Simulation summary

Task: estimate the PBE result for the (001) facet of GeIrNb (Pnma) (3.7 Å thick).
Answer: WF 4.20 eV

Q: What does PBEsol give for the (100) facet of MgW (Cmmm) (11.8 Å thick)?
A: The near-Fermi-level density of states (DOS, window half-width ≈ 0.2 eV) is 0.793 states/eV per atom.

Task: estimate the PW91 result for a (001)-cut slab of Si$_{2}$W (t ≈ 12 Å, outermost Si atoms replaced with Ge).
Answer: WF 4.55 eV

Task: estimate the HSE06 result for AlC$_{2}$V (P6$_{3}$mc).
Answer: theoretical direct band gap 1.442 eV

Task: estimate the r2SCAN result for N$_{5}$Ti$_{4}$Zr (C2/m).
Answer: cell parameter a 10.12 Å, cell length b 3.047 Å and unit cell dimension c 7.480 Å

Task: estimate the rev-vdW-DF2 result for an atomically thin sheet of Cl$_{2}$Fe (R$\bar{3}$m) (thickness of 3 layers).
Answer: WF 5.69 eV

Task: estimate the HSE06@PBE result for Li$_{16}$N$_{8}$Nb$_{2}$O (R$\bar{3}$).
Answer: theoretical largest E$_{g}$ near the Fermi energy 4.586 eV and theoretical E$_{gap}$ (HOMO-LUMO) 4.586 eV

Task: estimate the PBEsol result for the (010) facet of Hf$_{4}$N$_{5}$Zr (Immm) (6.8 Å thick).
Answer: theoretical bandgap 0.00 eV

Q: What does CHGNet 0.3.0 (machine-learned potential) give for the (11$\bar{2}$0) facet of AlAs$_{3}$Ga$_{2}$ (P3m1) (10.1 Å thick)?
A: The surface energy is 0.31 J/m2.

Task: estimate the MACE-MPA-0 (machine-learned potential) result for a neutral Te vacancy (site 2 of 3) in Pt$_{3}$SeTe$_{5}$ (R3) (36-atom supercell, referenced to the pure elements).
Answer: formation energy 1.62 eV

Q: What does BLYP give for a neutral O vacancy in K$_{2}$NbO$_{6}$Ta (Fm$\bar{3}$m) (30-atom supercell) (remark: doubtful: the moment doesn't fit the electron count, so bands are partly filled on this k-mesh)?
A: The net spin magnetisation per cell is 0.601 μ_B and the maximum local spin moment is 0.253 μ_B.

Task: estimate the PBEsol result for the (111) surface of LuPd3 (Pm-3m) (4.6 Å film).
Answer: WF 4.43 eV